First-principles data

Crystal  System  Functional  Remark  Net Bader charge per area of the C [e/nm²]
bcc Mo(110) / 7.5 C atoms per nm² / CsCl-type NiAl(110) junction  layers listed bottom to top, 9:6 commensurate supercell, up to 2.5% strain, close-packed directions misaligned by 16° between successive crystals  r²SCAN  an idealized interface  -11.5
MnP-type NiSi(010)/3.5 C atoms per nm²/MnP-type NiSi(010) junction  written bottom/top, parallel close-packed rows  r²SCAN  an idealized interface  -5.9